{"formula": "4H-SiC", "case": "substitutional chlorine impurity at the carbon site next to antisite silicon on the carbon sublattice (ClC–SiC), 4H polytype, charge +2, spin 1/2, on the hexagonal site of C and the quasi-cubic site of C, about Cs symmetry, nucleus: C with 4 Si at 1.87 to 1.89 Å, 4.38 Å from the atom with the most spin", "xc": "HSE06 hybrid DFT", "carbon-13 contact hyperfine coupling [MHz]": 24.6, "axial component b of the carbon-13 hyperfine tensor (A∥ = a + 2b) [MHz]": 1.62, "atomic spin population (Voronoi partitioning) [electrons]": 0.017, "Ns↑ − Ns↓ in the atom's PAW sphere [electrons]": 0.004, "l = 1 component of the spin population in the atom's PAW sphere [electrons]": 0.008}
{"formula": "diamond (C)", "case": "substitutional yttrium atom (YC), charge 0, spin 1/2, about Cs symmetry, nucleus: C with 3 C at 1.46 to 1.50 Å and 1 Y at 1.94 Å, with the most spin, mean of 2 alike", "xc": "r2SCAN on HSE06 geometries", "remark": "in a test radical the isotropic part was over 25% off the all-electron value", "carbon-13 contact hyperfine coupling [MHz]": 63.3, "axial component b of the carbon-13 hyperfine tensor (A∥ = a + 2b) [MHz]": 41.1}